DFT results

compound	system	theory	remark	result
corundum (Al2O3)	Bi atom occupying an Al lattice site, M_tot = 0 μ_B at q = 0, M_tot = 1 μ_B at q = -1	r²SCAN + one-dimensional multiphonon theory with HSE06 coupling	from an extrapolated curve; depends on where the coupling is taken; such values missed their lab check badly, and real capture can be far faster	direct NMP electron capture cross section, 300 K, charge state 0 1.1e-18 cm²
4H-SiC	boron-magnesium pair (BSi–MgSi), both on k sites of Si, spin moment 3 μB in charge state 0 and 2 μB in charge state -1, metastable in charge state -1	DD-r²SCAN + one-dimensional multiphonon theory with HSE06 coupling	the spin is unsure; the carrier changes its orbital on the way; such values missed their lab check badly, and real capture can be far faster	hole capture cross section by direct multiphonon emission at 300 K for the defect in charge state -1 4.7e-15 cm²